Calculated properties

potassium tetrachloropalladate [P4/mmm], V_Pd× center, 28-atom cell by r²SCAN → average outward displacement of the defect's nearest neighbors 0.145 angstrom, maximum atomic displacement in the host lattice 0.170 angstrom
ordered Sc₀.₈Al₀.₂N [R-3m], Al_Sc× center (site 1 of 2), 40-atom cell by PBE → average outward displacement of the defect's nearest neighbors -0.074 angstrom, maximum atomic displacement in the host lattice 0.095 angstrom
CaPbMo₂O₈ [I-4], Ca_Mo× center (site 2 of 2), 24-atom cell by r²SCAN → average outward displacement of the defect's nearest neighbors 0.451 angstrom, maximum atomic displacement in the host lattice 0.562 angstrom
GaAl₆As₅Sb₂ [Cm], As_Sb× center (site 2 of 2), 42-atom cell by r²SCAN → average outward displacement of the defect's nearest neighbors -0.149 angstrom, maximum atomic displacement in the host lattice 0.152 angstrom
SnSi₄C₃Ge₂ [Cm], V_Si× center (site 2 of 4), 30-atom cell by PBE → average outward displacement of the defect's nearest neighbors -0.025 angstrom, maximum atomic displacement in the host lattice 2.758 angstrom
MoWSSe₃ [P3m1], V_Se× center (site 3 of 3), 24-atom cell by PBE+D3(BJ) → average outward displacement of the defect's nearest neighbors -0.077 angstrom, maximum atomic displacement in the host lattice 0.097 angstrom
Pb₂TiSnO₆ [Amm2], Sn_Pb× center, 30-atom cell by PBE → average outward displacement of the defect's nearest neighbors 0.009 angstrom, maximum atomic displacement in the host lattice 0.178 angstrom
WMoS₂Se₂ [Pm], W_Mo× center (next to 1 S and 5 Se), 24-atom cell by PBE+D3(BJ) → average outward displacement of the defect's nearest neighbors 0.004 angstrom, maximum atomic displacement in the host lattice 0.005 angstrom
tetragonal rutile tin dioxide, V_Sn× center, under +2% of biaxial strain in the (001) plane, 24-atom cell by PBEsol → average outward displacement of the defect's nearest neighbors 0.106 angstrom, maximum atomic displacement in the host lattice 0.122 angstrom
Mg₄GeSiO₈ [P3m1], Si_Mg× center (site 1 of 2), 28-atom cell by PBEsol → average outward displacement of the defect's nearest neighbors 0.117 angstrom, maximum atomic displacement in the host lattice 0.315 angstrom
CdI2-type platinum diselenide, V_Pt× center, 27-atom cell by PBE+D3(BJ) (remark: doubtful: the cell, or its vacuum, may be too small for this result) → average outward displacement of the defect's nearest neighbors 0.095 angstrom, maximum atomic displacement in the host lattice 0.321 angstrom
CdPbSSe [R3m], S_Pb× center, 28-atom cell by PBEsol → average outward displacement of the defect's nearest neighbors -0.038 angstrom, maximum atomic displacement in the host lattice 0.463 angstrom
In₃GaPAs₃ [R3m], As_P× center, 32-atom cell by PBE → average outward displacement of the defect's nearest neighbors 0.059 angstrom, maximum atomic displacement in the host lattice 0.063 angstrom
In₂GaAlO₆ [P-6m2], V_O× center (next to 3 Al), 30-atom cell by PBEsol → average outward displacement of the defect's nearest neighbors 0.024 angstrom, maximum atomic displacement in the host lattice 0.036 angstrom
ordered Ta₀.₅Nb₀.₅C [P-6m2], V_C× center (next to 2 Nb and 3 Ta), 48-atom cell by LDA → average outward displacement of the defect's nearest neighbors -0.016 angstrom, maximum atomic displacement in the host lattice 0.106 angstrom
TiRu₂NbO₈ [Cmmm], V_O× center (next to 1 Nb, 1 Ru and 1 Ti), 24-atom cell by r²SCAN → average outward displacement of the defect's nearest neighbors -0.022 angstrom, maximum atomic displacement in the host lattice 0.364 angstrom
ordered Zr₀.₄Ti₀.₆ [Cm], Zr_Ti× center (site 4 of 6), 30-atom cell by PBEsol → average outward displacement of the defect's nearest neighbors 0.046 angstrom, maximum atomic displacement in the host lattice 0.070 angstrom
ordered Ge₀.₃₁₂₅Si₀.₆₈₇₅ [Pm], V_Ge× center (site 4 of 5), 32-atom cell by PBE (remark: doubtful: the cell, or its vacuum, may be too small for this result) → average outward displacement of the defect's nearest neighbors 0.192 angstrom, maximum atomic displacement in the host lattice 0.831 angstrom
LAO [Imma], V_O× center (site 1 of 2), 40-atom cell by PBEsol → average outward displacement of the defect's nearest neighbors 0.000 angstrom, maximum atomic displacement in the host lattice 0.087 angstrom
4H-germanium, V_Ge× center (site 2 of 2), 32-atom cell by r²SCAN → average outward displacement of the defect's nearest neighbors -0.157 angstrom, maximum atomic displacement in the host lattice 0.352 angstrom
Y₂ScInN₄ [R3m], Sc_In× center, under -3.6% of biaxial strain in the (0001) plane, 32-atom cell by PBE → average outward displacement of the defect's nearest neighbors -0.047 angstrom, maximum atomic displacement in the host lattice 0.055 angstrom
ordered Ge₀.₅Si₂.₅N₄ [Pm], V_N× center (site 5 of 8), 28-atom cell by r²SCAN → average outward displacement of the defect's nearest neighbors -0.128 angstrom, maximum atomic displacement in the host lattice 0.368 angstrom
ZrMoS₄ [P-6m2], S_Mo× center, 24-atom cell by rev-vdW-DF2 → average outward displacement of the defect's nearest neighbors 0.092 angstrom, maximum atomic displacement in the host lattice 0.143 angstrom
ordered Ga₀.₇₅Al₀.₂₅As [Cm], Ga_Al× center, 32-atom cell by PBE → average outward displacement of the defect's nearest neighbors 0.012 angstrom, maximum atomic displacement in the host lattice 0.015 angstrom
In4AlAs2Sb3 [Cm], neutral In vacancy (site 3 of 4), 30-atom cell by PBEsol → average outward displacement of the defect's nearest neighbors -0.556 angstrom, maximum atomic displacement in the host lattice 0.612 angstrom
TiTaWN₃ [P3m1], V_N× center (next to 3 Ti and 3 W), 24-atom cell by r²SCAN → average outward displacement of the defect's nearest neighbors 0.018 angstrom, maximum atomic displacement in the host lattice 0.045 angstrom
scandium tantalate [Cmmm], Sc_Ta× center, under -1.6% of biaxial strain in the (001) plane ({001} on the underlying tetragonal axes), 24-atom cell by PBEsol → average outward displacement of the defect's nearest neighbors 0.089 angstrom, maximum atomic displacement in the host lattice 0.113 angstrom
fluorite-type PtSn2 [Fm-3m], neutral Pt vacancy, 24-atom cell by PBE → average outward displacement of the defect's nearest neighbors -0.081 angstrom, maximum atomic displacement in the host lattice 0.081 angstrom
hexagonal cadmium telluride, Cd_Te× center, 36-atom cell by r²SCAN → average outward displacement of the defect's nearest neighbors 0.065 angstrom, maximum atomic displacement in the host lattice 0.392 angstrom
germanium nitride [I-43d], V_Ge× center, 28-atom cell by PBE → average outward displacement of the defect's nearest neighbors 0.012 angstrom, maximum atomic displacement in the host lattice 0.098 angstrom
Y₂Ru₃Co [R-3m], V_Y× center, 24-atom cell by PBEsol → average outward displacement of the defect's nearest neighbors -0.046 angstrom, maximum atomic displacement in the host lattice 0.339 angstrom
LaCoAl₄ [Pmma], Al_Co× center, 24-atom cell by PBEsol → average outward displacement of the defect's nearest neighbors 0.112 angstrom, maximum atomic displacement in the host lattice 0.202 angstrom